Simulation summary

In the lab, Lu2O3 (Ia-3) shows a formation enthalpy of -1900 kJ/mol, or -3.9 eV/atom.
Q: What does PW91 give for bixbyite Lu2O3 (remark: doubtful: it includes the strain energy of another functional's geometry)?
A: The formation energy is -3.58 eV per atom.